Task: estimate the r²SCAN result for an O atom (bonded to 1 In and 2 Ga; 3.10 Å from the defect) at an O vacancy holding two H (charge 0; as two H on metals; the missing O was bonded to 2 In and 2 Zn; nearest metals In at 1.9 Å, In at 2.2 Å, Zn at 2.3 Å, Zn at 2.3 Å and Ga at 3.4 Å) in underdense amorphous InGaZnO<sub>4</sub> of density 5.24 g/cm³ (remark: not checked against measurements; a learned potential made the glass; with the core hole its sign may differ).
Answer: initial-state O 1s binding-energy shift (relative to its element's mean in the defect-free film) 0.04 eV and initial-state O 1s binding-energy shift (relative to the same atom without the defect) 0.02 eV

Q: What does r²SCAN give for an O atom (bonded to 1 In and 2 Ga; 2.70 Å from the defect) at an O vacancy holding one H (charge +1; as H on metal; the missing O was bonded to 2 In and 1 Ga; nearest metals Ga at 1.7 Å, In at 2.1 Å, In at 3.3 Å, In at 3.5 Å and Ga at 3.6 Å) in amorphous indium gallium zinc oxide with an atomic ratio of In:Ga:Zn = 2:3:1 (remark: not checked against measurements; a learned potential made the glass; without the cell's charged background, about 0.2 eV higher per unit of positive charge; with the core hole its sign may differ)?
A: The initial-state O 1s binding-energy shift (relative to its element's mean in the defect-free film) is 0.16 eV and the initial-state O 1s binding-energy shift (relative to the same atom without the defect) is 0.15 eV.

Q: What does r²SCAN give for an O atom (bonded to 2 Ga and 2 Zn; 2.84 Å from the defect) at an O vacancy (charge +2; the missing O was bonded to 2 In and 2 Zn; nearest metals Zn at 2.3 Å, In at 2.5 Å, Zn at 2.6 Å, In at 3.1 Å and In at 3.3 Å) in amorphous In-Ga-Zn oxide (In:Ga:Zn = 4:2:3) (remark: not checked against measurements; a learned potential made the glass; without the cell's charged background, about 0.2 eV higher per unit of positive charge; with the core hole its sign may differ)?
A: The initial-state O 1s binding-energy shift (relative to its element's mean in the defect-free film) is 0.58 eV and the initial-state O 1s binding-energy shift (relative to the same atom without the defect) is 0.39 eV.

Q: What does r²SCAN give for an O atom (bonded to 2 In and 2 Ga; 3.01 Å from the defect) at an O vacancy holding two H (charge 0; as two H on metals; the missing O was bonded to 1 In and 2 Ga; nearest metals Ga at 1.9 Å, Ga at 2.0 Å, In at 2.2 Å, In at 3.2 Å and Ga at 3.2 Å) in amorphous In-Ga oxide (In:Ga = 1:1) (remark: not checked against measurements; a learned potential made the glass; with the core hole its sign may differ)?
A: The initial-state O 1s binding-energy shift (relative to its element's mean in the defect-free film) is 0.06 eV and the initial-state O 1s binding-energy shift (relative to the same atom without the defect) is -0.05 eV.

Task: estimate the r²SCAN result for an O atom (bonded to 2 In and 1 Zn; 3.98 Å from the defect) at an O vacancy holding one H (charge +1; as H on metal; the missing O was bonded to 4 In; nearest metals In at 2.0 Å, In at 2.3 Å, In at 2.6 Å, In at 2.6 Å and In at 3.5 Å) in amorphous indium gallium zinc oxide with an atomic ratio of In:Ga:Zn = 4:1:1 (remark: not checked against measurements; a learned potential made the glass; without the cell's charged background, about 0.2 eV higher per unit of positive charge; with the core hole its sign may differ).
Answer: initial-state O 1s binding-energy shift (relative to its element's mean in the defect-free film) -0.14 eV and initial-state O 1s binding-energy shift (relative to the same atom without the defect) 0.18 eV

Q: What does r²SCAN give for an O atom (bonded to 4 In; 3.23 Å from the defect) at interstitial H (charge -1; as a hydroxyl; nearest metals In at 2.5 Å, Ga at 2.5 Å, In at 2.6 Å, In at 2.6 Å and In at 2.9 Å) in amorphous In-Ga-O with In:Ga = 2:1 (remark: not checked against measurements; a learned potential made the glass; it may ionize in a larger cell; metals trap two of the electrons, and in HSE06 such forms are almost never as stable as charge +1; includes a lasting rearrangement of the glass; without the cell's charged background, about 0.2 eV higher per unit of positive charge; with the core hole its sign may differ)?
A: The initial-state O 1s binding-energy shift (relative to its element's mean in the defect-free film) is -0.15 eV and the initial-state O 1s binding-energy shift (relative to the same atom without the defect) is -0.12 eV.

Task: estimate the r²SCAN result for an O atom (bonded to 4 In and 1 Zn; 3.53 Å from the defect) at an O vacancy holding one H (charge +1; as H on metal; the missing O was bonded to 2 Ga and 1 Zn; nearest metals Ga at 1.8 Å, Zn at 2.1 Å, Ga at 2.3 Å, Zn at 2.9 Å and In at 3.2 Å) in amorphous indium gallium zinc oxide with an atomic ratio of In:Ga:Zn = 2:1:2 (remark: not checked against measurements; a learned potential made the glass; without the cell's charged background, about 0.2 eV higher per unit of positive charge; with the core hole its sign may differ).
Answer: initial-state O 1s binding-energy shift (relative to its element's mean in the defect-free film) -0.23 eV and initial-state O 1s binding-energy shift (relative to the same atom without the defect) -0.09 eV

Task: estimate the r²SCAN result for an O atom (bonded to 3 In and 1 Zn; 2.73 Å from the defect) at an O vacancy (charge 0; the missing O was bonded to 3 In and 1 Ga; nearest metals Ga at 1.4 Å, In at 1.8 Å, In at 2.3 Å, In at 2.9 Å and Ga at 3.7 Å) in amorphous indium gallium zinc oxide with an atomic ratio of In:Ga:Zn = 3:2:1 (remark: not checked against measurements; a learned potential made the glass; the structure isn't a minimum in HSE06; with the core hole its sign may differ).
Answer: initial-state O 1s binding-energy shift (relative to its element's mean in the defect-free film) 0.08 eV and initial-state O 1s binding-energy shift (relative to the same atom without the defect) 0.13 eV

Q: What does r²SCAN give for an O atom (bonded to 1 In, 1 Ga and 2 Zn; 2.59 Å from the defect) at an O vacancy holding one H (charge -1; as H on metal; the missing O was bonded to 1 Ga and 3 Zn; nearest metals Ga at 1.7 Å, Zn at 2.0 Å, Zn at 2.7 Å, Zn at 3.1 Å and Zn at 3.2 Å) in amorphous indium gallium zinc oxide with an atomic ratio of In:Ga:Zn = 1:3:6 (remark: not checked against measurements; a learned potential made the glass; it may ionize in a larger cell; metals trap two of the electrons, and in HSE06 such forms are almost never as stable as charge +1; without the cell's charged background, about 0.2 eV higher per unit of positive charge; with the core hole its sign may differ)?
A: The initial-state O 1s binding-energy shift (relative to its element's mean in the defect-free film) is 0.43 eV and the initial-state O 1s binding-energy shift (relative to the same atom without the defect) is 0.34 eV.

Q: What does r²SCAN give for an O atom (bonded to 3 In and 1 Zn; to 2 In and 1 Zn without the defect; 3.26 Å from the defect) at an O vacancy holding two H (charge 0; as two H on metals; the missing O was bonded to 3 In and 1 Zn; nearest metals In at 2.1 Å, In at 2.2 Å, Zn at 2.3 Å, In at 3.1 Å and In at 3.2 Å) in amorphous indium gallium zinc oxide with an atomic ratio of In:Ga:Zn = 10:1:1 (remark: not checked against measurements; a learned potential made the glass; with the core hole its sign may differ)?
A: The initial-state O 1s binding-energy shift (relative to its element's mean in the defect-free film) is -0.56 eV and the initial-state O 1s binding-energy shift (relative to the same atom without the defect) is -0.04 eV.

Q: What does r²SCAN give for an O atom (bonded to 2 In and 1 Ga; 2.53 Å from the defect) at interstitial H (charge -1; as a hydroxyl; nearest metals In at 2.6 Å, Ga at 2.6 Å, In at 2.6 Å, Ga at 2.9 Å and Ga at 3.3 Å) in amorphous indium gallium zinc oxide with an atomic ratio of In:Ga:Zn = 1:2:1 (remark: not checked against measurements; a learned potential made the glass; metals trap two of the electrons, and in HSE06 such forms are almost never as stable as charge +1; includes a lasting rearrangement of the glass; without the cell's charged background, about 0.2 eV higher per unit of positive charge; with the core hole its sign may differ)?
A: The initial-state O 1s binding-energy shift (relative to its element's mean in the defect-free film) is -0.20 eV and the initial-state O 1s binding-energy shift (relative to the same atom without the defect) is 0.13 eV.

Q: What does r²SCAN give for an O atom (bonded to 2 In, 1 Ga and 1 Zn; 3.36 Å from the defect) at an O vacancy (charge 0; the missing O was bonded to 1 In, 1 Ga and 1 Zn; nearest metals Ga at 1.4 Å, In at 1.8 Å, Zn at 2.0 Å, In at 3.6 Å and In at 3.8 Å) in amorphous indium gallium zinc oxide with an atomic ratio of In:Ga:Zn = 2:1:1 (remark: not checked against measurements; a learned potential made the glass; with the core hole its sign may differ)?
A: The initial-state O 1s binding-energy shift (relative to its element's mean in the defect-free film) is -0.10 eV and the initial-state O 1s binding-energy shift (relative to the same atom without the defect) is 0.13 eV.

Task: estimate the r²SCAN result for an O atom (bonded to 2 In and 2 Zn; 3.60 Å from the defect) at interstitial H (charge -1; as H on metal; nearest metals Ga at 1.6 Å, In at 2.2 Å, Zn at 3.2 Å, Zn at 3.3 Å and Zn at 3.3 Å) in amorphous indium gallium zinc oxide with an atomic ratio of In:Ga:Zn = 3:1:2 (remark: not checked against measurements; a learned potential made the glass; usually not the lowest form at this charge; without the cell's charged background, about 0.2 eV higher per unit of positive charge; with the core hole its sign may differ).
Answer: initial-state O 1s binding-energy shift (relative to its element's mean in the defect-free film) -0.04 eV and initial-state O 1s binding-energy shift (relative to the same atom without the defect) -0.01 eV

Task: estimate the r²SCAN result for an O atom (bonded to 2 In and 1 Zn; 3.61 Å from the defect) at an O vacancy (charge 0; the missing O was bonded to 1 Ga and 2 Zn; nearest metals Ga at 1.5 Å, Zn at 1.6 Å, Zn at 1.7 Å, Zn at 3.2 Å and Ga at 3.3 Å) in amorphous indium gallium zinc oxide with an atomic ratio of In:Ga:Zn = 1:1:2 (remark: not checked against measurements; a learned potential made the glass; with the core hole its sign may differ).
Answer: initial-state O 1s binding-energy shift (relative to its element's mean in the defect-free film) -0.50 eV and initial-state O 1s binding-energy shift (relative to the same atom without the defect) -0.03 eV

Q: What does r²SCAN give for an O atom (bonded to 3 Ga; 2.68 Å from the defect) at interstitial H (charge -1; as H on metal; nearest metals Ga at 1.8 Å, In at 2.0 Å, In at 2.7 Å, In at 3.0 Å and Ga at 3.0 Å) in amorphous In-Ga-Zn oxide (In:Ga:Zn = 2:2:1) (remark: not checked against measurements; a learned potential made the glass; usually not the lowest form at this charge; without the cell's charged background, about 0.2 eV higher per unit of positive charge; with the core hole its sign may differ)?
A: The initial-state O 1s binding-energy shift (relative to its element's mean in the defect-free film) is 0.01 eV and the initial-state O 1s binding-energy shift (relative to the same atom without the defect) is -0.03 eV.

Q: What does r²SCAN give for an O atom (bonded to 2 In and 1 Ga; 2.62 Å from the defect) at interstitial H (charge +1; as a hydroxyl; nearest metals In at 2.5 Å, In at 2.7 Å, In at 2.7 Å, In at 2.9 Å and In at 3.2 Å) in amorphous In-Ga-O with In:Ga = 3:1 (remark: not checked against measurements; a learned potential made the glass; without the cell's charged background, about 0.2 eV higher per unit of positive charge; with the core hole its sign may differ)?
A: The initial-state O 1s binding-energy shift (relative to its element's mean in the defect-free film) is 0.18 eV and the initial-state O 1s binding-energy shift (relative to the same atom without the defect) is -0.03 eV.

Task: estimate the r²SCAN result for an O atom (bonded to 3 Ga; 3.02 Å from the defect) at an O vacancy holding two H (charge 0; as two H on metals; the missing O was bonded to 3 Ga; nearest metals Ga at 1.7 Å, Ga at 1.9 Å, Ga at 2.1 Å, Ga at 2.9 Å and Ga at 3.2 Å) in non-crystalline Ga<sub>2</sub>O<sub>3</sub> (remark: not checked against measurements; a learned potential made the glass; with the core hole its sign may differ).
Answer: initial-state O 1s binding-energy shift (relative to its element's mean in the defect-free film) 0.55 eV and initial-state O 1s binding-energy shift (relative to the same atom without the defect) 0.01 eV

Task: estimate the r²SCAN result for an O atom (bonded to 2 In and 1 Ga; 3.73 Å from the defect) at an O vacancy holding two H (charge +2; as one H on metal and a hydroxyl; the missing O was bonded to 2 In and 2 Zn; nearest metals In at 2.0 Å, Zn at 2.2 Å, In at 2.4 Å, Zn at 2.7 Å and Zn at 3.1 Å) in amorphous indium gallium zinc oxide with an atomic ratio of In:Ga:Zn = 3:1:1 (remark: not checked against measurements; a learned potential made the glass; without the cell's charged background, about 0.2 eV higher per unit of positive charge; with the core hole its sign may differ).
Answer: initial-state O 1s binding-energy shift (relative to its element's mean in the defect-free film) 0.47 eV and initial-state O 1s binding-energy shift (relative to the same atom without the defect) 0.21 eV